| formula | system | method | remark | result |
|---|---|---|---|---|
| AlN(0001) with θ(NH$_{2}$) = 0.75 and θ(NH$_{3}$) = 0.25 on top-layer Al, holding the chemisorbed fragment from N-H* + MoOCl$_{4}$ → N-MoOCl$_{3}$* + HCl | H2 adsorbed, 1.00 nm² surface unit cell | transition-state theory on r2SCAN+rVV10 | not checked against measurements; the polar slab has an unscreened field; the precursor's own reaction is doubtful; the reference surface relaxed to a lower form | log10 of the pre-exponential for desorption of the adsorbed molecule without reaction, in s⁻¹, at 250 °C 12.5; log10 of the first-order rate constant for molecular desorption in s⁻¹ at 150 °C 12.7; log10 of the first-order rate constant for molecular desorption in s⁻¹ at 250 °C 12.7; log10 of the first-order rate constant for molecular desorption in s⁻¹ at 350 °C 12.6; log10 of the first-order rate constant for molecular desorption in s⁻¹ at 450 °C 12.6 |
| β-Si3N4(0001) with 6.0 OH and 6.0 NH per nm², carrying the product of Ru(dmbd)(CO)3 → Ru(dmbd)(CO)2* + CO | H2 adsorbed, 1.50 nm² surface unit cell | transition-state theory on r2SCAN+rVV10 | not checked against measurements; the slab has a lower form | log10 of the pre-exponential for desorption of the adsorbed molecule without reaction, in s⁻¹, at 250 °C 12.7; log10 of the first-order rate constant for molecular desorption in s⁻¹ at 150 °C 12.9; log10 of the first-order rate constant for molecular desorption in s⁻¹ at 250 °C 12.9; log10 of the first-order rate constant for molecular desorption in s⁻¹ at 350 °C 12.9; log10 of the first-order rate constant for molecular desorption in s⁻¹ at 450 °C 12.8 |
| Cu$_{2}$O(100) model of the Cu native oxide, with 5.6 bridging OH sites per nm² | H2 adsorbed on a full inhibitor layer of ethanol (bound by EtOH + OH* → C2H5O* + H2O; 5.6 per nm²), 1.43 nm² surface unit cell | transition-state theory on r2SCAN+rVV10 | this method missed its lab check on layers' densities and losses | log10 of the pre-exponential for desorption of the adsorbed molecule without reaction, in s⁻¹, at 250 °C 11.6; log10 of the first-order rate constant for molecular desorption in s⁻¹ at 150 °C 12.2; log10 of the first-order rate constant for molecular desorption in s⁻¹ at 250 °C 12.1; log10 of the first-order rate constant for molecular desorption in s⁻¹ at 350 °C 12.0; log10 of the first-order rate constant for molecular desorption in s⁻¹ at 450 °C 11.9 |
| SiOCH, modeled as methylated amorphous SiO$_{2}$ with 2.8 Si-CH$_{3}$ and 1.4 OH per nm² | H2 adsorbed on a full inhibitor layer of (diethylamino)trimethylsilane (bound by SiMe3(NEt2) + H* → SiC3H9* + C4H11N; 0.7 per nm²), 1.45 nm² surface unit cell | transition-state theory on r2SCAN+rVV10 | this method missed its lab check on layers' densities and losses; one patch of a glass that a learned potential made; the slab may have a lower form | log10 of the pre-exponential for desorption of the adsorbed molecule without reaction, in s⁻¹, at 250 °C 12.7; log10 of the first-order rate constant for molecular desorption in s⁻¹ at 250 °C 13.0; log10 of the first-order rate constant for molecular desorption in s⁻¹ at 350 °C 12.9; log10 of the first-order rate constant for molecular desorption in s⁻¹ at 450 °C 12.9 |